According to RPBE, Pd2GaTe (100) (space group P2_1/c) (remark: on (100), next to Ga and Pd) has a RPBE energy of O2 fragments coadsorbed on neighboring sites of -0.01 eV.
At the RPBE level, orthorhombic copper(II) sulfide (100) (remark: on (100), next to Cu and S) shows a RPBE energy of O2 fragments coadsorbed on neighboring sites of -0.57 eV.
At the RPBE level, Heusler YPd2In (110) (remark: on (110), next to In, Pd and Y) shows a RPBE energy of O2 fragments coadsorbed on neighboring sites of -5.43 eV.